First-principles data

When the (Ga_{Al} + N_{i}) complex in w-AlN (charge +1, spin 1, about Cs symmetry, nucleus: N with 1 N at 1.27 Å, 1 Al at 1.90 Å and 1 Ga at 1.96 Å, part of the defect and with the most spin) is calculated with PBEsol on HSE06 geometries, the isotropic ¹⁴N hyperfine coupling a is 5.77 MHz, the axial ¹⁴N hyperfine coupling b (A∥ = a + 2b) is 11.2 MHz, the quadrupole coupling eQVzz/h of ¹⁴N is -0.79 MHz and the net spin on the atom (in its Voronoi cell) is 0.790 electrons.